ωB97M(2)//PBE0-D3(BJ) run on gaseous Cr(PF3)4 finished: energy of the quintet relative to the singlet = 111.5 kJ/mol, energy of the triplet relative to the singlet = 84.4 kJ/mol